First-principles data

- tetragonal TlGaSe2 (I4/mcm): DFT-PBEsol ΔHf -0.53 eV atom⁻¹